DFT results

Calculations on orthorhombic NiPt$_{2}$Cu$_{3}$ [Pmmm] with r2SCAN meta-GGA yield a density of electronic states g(E) within roughly 0.2 eV on either side of the Fermi level of 0.600 states/eV per atom, a spin polarization near the Fermi level of -42.55 % and a maximum spin magnetic moment on a single atom of 0.970 μB.
With r2SCAN meta-GGA, we obtain for hexagonal Ag$_{5}$Si [P$\bar{6}$2m] a computed energy band gap of 0.00 eV.
Calculations on trigonal Pt$_{2}$In$_{3}$ [P$\bar{3}$m1] (under uniaxial strain of -4.5% in the [0001] direction) with PET-OMAD-S (machine-learned potential) yield a volume of 19.5 Å³/atom.
Calculations on tetragonal Hf$_{2}$RuNiBi$_{2}$ [I$\bar{4}$2d] with DFT (PBEsol) yield a θ$_{D}$ from the mean sound velocity of 266.1 K.
Calculations on Mg2YAsO6 [R3] (R3 order with 23% unlike pairs) with DFT (PBEsol) yield a heat of formation of -2.52 eV/atom.
With r2SCAN meta-GGA, we obtain for monoclinic AgSnGe$_{2}$Te$_{4}$ [P2/m] (under uniaxial strain of +1.5% in the [010] direction) a density of electronic states g(E) within roughly 0.2 eV on either side of the Fermi level of 0.437 states/eV per atom.
With PBE0@PBE, we obtain for SrAl2ZrO6 [R32] (on the lattice of BaAl2ZrO6) a computed energy band gap of 6.03 eV.
With r²SCAN+D3(BJ), we obtain for orthorhombic C$_{14}$H$_{9}$I [Pnma] (at 1.5 GPa) (remark: doubtful) a m$_{e}$* of 1.67 m_0.
With LAK, we obtain for YSc2Pd3 [P4/mmm] a computed energy band gap of 0.00 eV.
With HISS, we obtain for orthorhombic CeFeSi$_{2}$ [Cmcm] a volume of 16.1 Å³/atom.
With SCAN+rVV10, we obtain for rhombohedral La$_{4}$Se$_{3}$ [R$\bar{3}$m] a computed energy band gap of 0.00 eV.
With HSE06 hybrid DFT, we obtain for monoclinic MoPt$_{2}$S$_{6}$ [C2/m] a magnetic moment per atom of 0.22 μ_B/atom.
With HSE06+BSE, we obtain for hexagonal silver cyanide (AgCN) [P6mm] a median optical transition energy of 5.563 eV.
Calculations on Ti2Co3Mg2 [R3m] with SevenNet-l3i5 (machine-learned potential) yield a heat of formation of 0.05 eV/atom.
With DFT (PBEsol), we obtain for Ga5AlP2Sb4 [C2] (-2.4% biaxial strain in the (001) plane) a m$_{e}$* of 0.07 m_0.
Calculations on trigonal BaHfSb$_{2}$O$_{8}$ [P$\bar{3}$m1] with CHGNet 0.3.0 (machine-learned potential) yield a bulk modulus of 49 GPa.